Simulation summary

| crystal | case | method | remark | result |
|---|---|---|---|---|
| (110)-oriented silicon in which every top surface atom carries one F atom | etch step (*Si)(*SiF)2SiF + HF(g) → (*Si)(*SiF)SiF2 + *SiHF (HF breaking the Si-Si chain bond), 1.25 nm² cell | HSE06-D3(BJ)//r2SCAN+rVV10 | its k-points omit Γ, so the gap may be too wide | theoretical electronic band gap of the thin slab prior to the step, with surface states included 2.43 eV; pre-reaction highest occupied energy level of the slab with respect to vacuum -7.38 eV; E_LUMO − E_vac of the slab before reaction -4.95 eV; theoretical electronic gap of the thin slab model at the TS geometry, counting surface states 2.39 eV; theoretical thin-slab energy gap with the products still on the surface, taking surface states into account 2.44 eV |
| α-cristobalite SiO2(101) with 4.9 single silanols per nm² | etch step (*O)3Sn(OH) + HF(g) + H2O(g) → (*O)3SnF + H2O(g) + H2O(g) (HF replacing OH, with H2O as the proton's relay; Sn in place of the reacting Si atom), 1.63 nm² cell | HSE06-D3(BJ)//r2SCAN+rVV10 | - | theoretical electronic band gap of the thin slab prior to the step, with surface states included 6.24 eV; pre-reaction highest occupied energy level of the slab with respect to vacuum -9.16 eV; E_LUMO − E_vac of the slab before reaction -2.92 eV; theoretical post-step slab gap (thin slab, incl. surface states, free of gaseous products) 6.22 eV; highest occupied energy level of the slab relative to vacuum after the reaction step and removal of any gaseous product -9.18 eV; slab LUMO energy vs. vacuum after reaction, with any gas-phase product removed -2.96 eV |